First-principles data

compound & space group & method & onset of direct absorption at 1 per μm [eV] & calculated onset above band gap [eV] & onset of direct absorption at 10 per μm [eV] & direct absorption at 589 nm [per μm] & efficiency of an ideal solar cell 0.5 μm thick by direct absorption [%] \\
\hline
rhombohedral Ag₂Br₆NaY & R3 & r²SCAN+rVV10 shifted to the HSE06 gap & 4.29 & 0.66 & 4.48 & 0.00 & 0.0 \\
monoclinic CeCs₂P₂S₇ & C2 & r²SCAN+rVV10 shifted to the HSE06 gap & 4.51 & 1.19 & 5.48 & 0.00 & 0.5 \\
orthorhombic CsF₆SrTi & Imma & r²SCAN+U shifted to the HSE06 gap & 7.46 & 4.21 & 7.94 & 0.00 & 0.2 \\
Cs4SnSiSe6 & Cm & r²SCAN+rVV10 shifted to the HSE06 gap & 2.99 & 0.21 & 3.63 & 0.00 & 4.8 \\
α-Br₄K₂Zn & - & r²SCAN+rVV10 shifted to the HSE06 gap & 5.03 & 0.07 & 5.77 & 0.00 & 0.0 \\
LiSr2TaN3F & Pbca & r²SCAN shifted to the HSE06 gap & 4.14 & 0.04 & 4.35 & 0.00 & 0.0 \\
Ca4Mg4O(PO4)4F3 & C2 & r²SCAN shifted to the HSE06 gap & 3.48 & 0.01 & 9.36 & 0.00 & 1.3 \\
monoclinic Cl₆In₂U & P2₁/c & r²SCAN+U shifted to the HSE06 gap & 3.32 & 0.35 & 4.99 & 0.00 & 2.5 \\